Computed values

| Formula | Symmetry | Method | Result | expt. |
|---|---|---|---|---|
| SnLa6P2Te3 | C2/m | r²SCAN+rVV10 | nearest neighbours (La–P) 2.98 Å; nearest neighbours (La–Sn) 3.14 Å; nearest neighbours (La–Te) 3.22 Å | - |
| Ba3GaSn3 | C2/m | r2SCAN meta-GGA | states at the Fermi level per eV per atom of its element (Ba 5d) 0.35; states at the Fermi level per eV per atom of its element (Ga 4s) 0.046; states at the Fermi level per eV per atom of its element (Ga 4p) 0.18; states at the Fermi level per eV per atom of its element (Sn 5s) 0.019; states at the Fermi level per eV per atom of its element (Sn 5p) 0.24 | - |
| AlMgSr | C2/m | r2SCAN meta-GGA | shear modulus 18.2 GPa; Young's modulus 46.0 GPa; Poisson ratio 0.26; density 2.65 g/cm³; hydrostatic bulk modulus 30.1 GPa; universal anisotropy index 2.4 | - |
| NpPaNaSe4 | Imma | r²SCAN+rVV10 | net magnetic moment 0.7 μB per atom | - |
| AlAg3Sr4 | Pmm2 | r2SCAN meta-GGA | volume 32 Å³ per atom | - |
| RhCa3O6 | R-3 | r2SCAN meta-GGA | bulk over shear modulus 2.48; longitudinal sound speed 6.70 km/s; transverse sound speed 3.43 km/s; mean sound speed 3.85 km/s; Debye temperature 479 K; minimum lattice thermal conductivity 1.3 W/(m K) | - |
| Ni3La2Si6 | Cmmm | r2SCAN meta-GGA | colour CIELAB (L*) 74; colour CIELAB (a*) -1; colour CIELAB (b*) 1; colour CIELAB (C*) 1 | - |
| RhCs2Br5 | I4mm | r²SCAN+rVV10 | hole mass (in the ab plane) 7.3 m_e; hole mass (along c) 11 m_e | - |
| Cd3CuRb4F12 | I4/mmm | r2SCAN meta-GGA | volume 16 Å³ per atom | - |
| U2Co2Al | P4/mbm | r2SCAN meta-GGA | shear modulus 33.3 GPa; Young's modulus 90.6 GPa; Poisson ratio 0.36; density 12 g/cm³; hydrostatic bulk modulus 107 GPa; universal anisotropy index 1.6 | density 11.85 g/cm³ (U3Si2 type, X-ray density) |
| Mn2O4B | P2_1/c | r²SCAN+U | elastic constant (C11) 172 GPa; elastic constant (C12) 90.5 GPa; elastic constant (C13) 87.2 GPa; elastic constant (C22) 249 GPa; elastic constant (C23) 117 GPa; elastic constant (C33) 279 GPa | - |
| Ni2Sr3O6 | R-3c | r²SCAN+U | other spins edge below the valence band top 0.06 eV; other spins edge above the conduction band bottom 0.07 eV | - |
| Mn2RbCs2Br7 | I4/mmm | HSE06 hybrid DFT | sizes of the largest moments within atomic spheres (Mn) 4.52 μB | - |
| RbKCdCl4 | I4mm | r²SCAN+rVV10 | volume 30 Å³ per atom | - |
| La8As3PSe4 | R-3m | r²SCAN+rVV10 | electrons per atom (filled shells, La 5d) 2.0; electrons per atom (filled shells, La 4f) 0.2; band centre from the Fermi level (filled shells, La 4f) -2.36 eV; electrons per atom (filled shells, As 4s) 1.4; band centre from the Fermi level (filled shells, As 4s) -10.56 eV; electrons per atom (filled shells, As 4p) 3.7 | - |
| PtRuZr2Sb2 | I-42d | r2SCAN meta-GGA | volume 21 Å³ per atom | - |
| Sc3Ir2Ga9 | Immm | r2SCAN meta-GGA | reflectance (450 nm) 53 %; reflectance (550 nm) 57 %; reflectance (633 nm) 54 %; reflectance (650 nm) 54 % | - |
| Ti3MgLa2Ba2O12 | R-3m | r2SCAN meta-GGA | r2SCAN gap without the coupling 2.85 eV | - |
| Sr3GeS4 | Pmn2_1 | r²SCAN+rVV10 | mean Bader basin volume (Sr) 18.9 Å³; mean Bader basin volume (Ge) 21.6 Å³; mean Bader basin volume (S) 33.1 Å³ | - |
| Fe2Pd | Fd-3m | r2SCAN meta-GGA | unscreened plasma energy of free electrons 5.89 eV; lowest plasmon 8.88 eV; sunlight absorbed by an opaque piece 40 %; daylight through a 10 nm film 20 %; mean interband ε2 from 800 to 2500 nm 21 | - |
| ordered Sr0.5Ca0.5Pd | Fm-3m | r2SCAN meta-GGA | absorption of a small sphere in water (400 to 700 nm) 35 μm²/μm³; absorption of a small sphere in water (700 to 1350 nm) 4.5 μm²/μm³ | - |
| GaAgCaF6 | P-31c | HSE06 hybrid DFT | calculated band gap 4.6 eV | - |
| AgNa6Cl8 | Fm-3m | r2SCAN meta-GGA | mean Bader charge (Na) 0.88 e; mean Bader charge (Ag) 0.83 e; mean Bader charge (Cl) -0.77 e | - |
| OsAc3Br3 | P2_1/m | r²SCAN+rVV10 | plasma frequency 0.49 eV; rms Fermi velocity 2.55 ×10⁵ m/s; resistivity times mean free path 590 ×10⁻¹⁶ Ω m²; lowest plasma frequency 0.19 eV; highest plasma frequency 0.79 eV; resistivity times mean free path along best axis 238 ×10⁻¹⁶ Ω m² | - |